First-principles data

compound, system, functional, remark, result
bare TiN(100), "Cl atom (in C2H6ClSi; bonded to Si, and to Ti of the surface) of reacted SiMe2Cl2 (split into C2H6ClSi (on Ti) and Cl (on Ti)), coverage 0.86 per nm²", PBEsol ΔSCF on r²SCAN+rVV10 geometries, "its lab check passed, but had no case like this; other products may be lower", "core-level Cl 2p3/2 binding energy (from the Fermi level, calibrated to one measured line) 199.46 eV"
"fluorinated monoclinic HfO2(-111), with 18.3 F per nm²", "Cl atom (bonded to Ti; one of 3 alike) of intact adsorbed TiCl4, coverage 0.76 per nm²", r²SCAN ΔSCF on r²SCAN+rVV10 geometries, "its lab check passed, but had no case like this; the surface is metastable, as it has a lower form; partly dissociated, with a bond stretched by over 18%; a bond of the surface opens", "core-level Cl 2p3/2 binding energy (from the vacuum level of the adsorbate-free surface, calibrated to one measured line) 204.96 eV"
bare Si(100) slab with p(2×2) dimer buckling, "Cl atom (in Cl3W; bonded to W, and to Si of the surface; one of 2 alike) of reacted WCl5 (split into Cl3W (on Si) and 2 × Cl (on Si)), surface concentration Γ = 0.85 nm⁻²", PBEsol ΔSCF on r²SCAN+rVV10 geometries, "its lab check passed, but had no case like this; other products may be lower", "core-level Cl 2p3/2 binding energy (from the vacuum level of the adsorbate-free surface, calibrated to one measured line) 204.72 eV"
hydroxylated m-ZrO2(-111) at a bridging OH coverage of 4.5 nm⁻², "Cl atom (in Cl4Ta; bonded to Ta) of the adsorbed product of the step O-H* + TaCl5 → O-TaCl4* + HCl, surface concentration Γ = 0.75 nm⁻²", HSE06 ΔSCF on r²SCAN+rVV10 geometries, "its lab check passed, but had no case like this; the product may have lower forms", "core-level Cl 2p3/2 binding energy (from the vacuum level of the adsorbate-free surface, calibrated to one measured line) 203.17 eV"
bare Cu(100) surface, "Cl atom (in Cl2HSi; bonded to Si) of reacted SiHCl3 (split into Cl2HSi (on Cu) and Cl (on Cu)), surface concentration Γ = 0.99 nm⁻²", RPBE ΔSCF on r²SCAN+rVV10 geometries, "its lab check passed, but had no case like this; other products may be lower", "core-level Cl 2p3/2 binding energy (from the Fermi level, calibrated to one measured line) 199.02 eV"
hydroxylated α-Al2O3(0001) (15.3 bridging OH/nm²), "Cl atom (bonded to Al; accepting an H bond from O; Cl-Al 2.15 Å; one of 2 alike) of intact adsorbed Al2Cl6, surface concentration Γ = 0.73 nm⁻²", r²SCAN ΔSCF on r²SCAN+rVV10 geometries, "its lab check passed, but had no case like this; partly dissociated, with a bond stretched by over 18%", "core-level Cl 2p3/2 binding energy (from the vacuum level of the adsorbate-free surface, calibrated to one measured line) 202.75 eV"
α-cristobalite SiO2(101) containing 4.9 Si–H bonds per nm², "Cl atom (bonded to Al; one of 3 alike) of intact adsorbed AlCl3, surface concentration Γ = 0.61 nm⁻²", HSE06 ΔSCF on r²SCAN+rVV10 geometries, "its lab check passed, but had no case like this", "core-level Cl 2p3/2 binding energy (from the vacuum level of the adsorbate-free surface, calibrated to one measured line) 204.38 eV"
bare β-Ga2O3(010), "Cl atom (in AlCl2; bonded to Al, and to Ga of the surface) of reacted AlCl3 (split into AlCl2 (on Ga and O) and Cl (on Ga)), coverage 0.73 per nm²", HSE06 ΔSCF on r²SCAN+rVV10 geometries, "its lab check passed, but had no case like this; the surface is metastable, as it has a lower form; other products may be lower", "core-level Cl 2p3/2 binding energy (from the vacuum level of the adsorbate-free surface, calibrated to one measured line) 205.98 eV"
amorphous InGaZnO4 with 6.9 OH per nm², "Cl atom (in ClHInO; bonded to In; accepting an H bond from O) of the adsorbed product of the step O-InCl2* + H2O → O-InCl(OH)* + HCl (earlier: InCl3 monomer binds at O-H and loses Cl as HCl), coverage 0.86 per nm²", HSE06 ΔSCF on r²SCAN+rVV10 geometries, "its lab check passed, but had no case like this; one small patch, and a learned potential made the glass; the surface is metastable, as it has a lower form; the product may have lower forms", "core-level Cl 2p3/2 binding energy (from the vacuum level of the adsorbate-free surface, calibrated to one measured line) 203.57 eV"
Si0.5Ge0.5(100)(2×1) surface with one chlorine atom bonded to each end of every dimer, "surface Cl atom (bonded to Al of the adsorbate; 0.4 Å below the adsorbate-free surface's top heavy atom) beside reacted AlMe2Cl (split into CH3AlCl2 (with Cl from the slab, on Cl) and CH3 (on Si)), surface concentration Γ = 0.82 nm⁻²", r²SCAN ΔSCF on r²SCAN+rVV10 geometries, "its lab check passed, but had no case like this; one random arrangement of the alloy; other products may be lower", "core-level Cl 2p3/2 binding energy (from the vacuum level of the adsorbate-free surface, calibrated to one measured line) 204.14 eV"
β-Si3N4 (0001) with surface densities of 6.0 nm⁻² for NH2 and 6.0 nm⁻² for NH, "Cl atom (in Cl5H5HfN3Si2; bonded to Si; Cl-Si 2.35 Å) of the adsorbed product of the step Hf-N-H* + Si2Cl6 → Hf-N-Si(SiCl3)Cl2* + HCl (earlier: HfCl4 binds at N-H and loses Cl as HCl, then NH3 replaces the grafted group's Cl with NH2, releasing HCl (three times); SiCl3 = trichlorosilyl), surface concentration Γ = 0.67 nm⁻²", PBEsol ΔSCF on r²SCAN+rVV10 geometries, "its lab check passed, but had no case like this; the product may have lower forms", "core-level Cl 2p3/2 binding energy (from the vacuum level of the adsorbate-free surface, calibrated to one measured line) 201.34 eV"